Calculated properties

formula; system; functional; remark; result
Ru segregated at the Σ5 (210)[001] symmetric tilt grain boundary in bcc Mo; area per solute atom of 0.89 nm²; r2SCAN; this method missed its lab check; solute segregation energy to the lowest-energy site from a substitutional site in bulk Mo (negative if bound) -0.97 eV
β-Si3N4(0001) with 6.0 NH2 and 6.0 NH per nm²; "band of the wag of NH2 bonded to Mo (mixed with the Mo-N stretch of NH2 bonded to Mo; one mode per cell) at the reacting site after the step N-MoCl4* + NH3 → N-MoCl3(NH2)* + HCl (earlier: MoCl5 binds at N-H and loses Cl as HCl; one surface proton had also moved), 1.5 nm² cell"; r2SCAN+rVV10; "the product may have lower forms; less sure, as it couples to atoms that were held"; assigned motion's contribution to the vibrational band 72 %